{"formula": "lutetium tantalate", "sg": "Pc", "xc": "GGA-PBEsol", "energy relative to the P2/c structure [meV/atom]": 32.26}
{"formula": "SiSn", "sg": "P63mc", "xc": "PET-OMAD-S (machine-learned potential)", "energy relative to the P2/c structure [meV/atom]": -65.23}
{"formula": "SnGe", "sg": "P63mc", "xc": "r²SCAN", "energy relative to the P2/c structure [meV/atom]": -227.0}
{"formula": "M'-YTaO4", "sg": "P2/c", "case": "started as Pc", "xc": "DFT-LDA", "energy relative to the P2/c structure [meV/atom]": 0.00}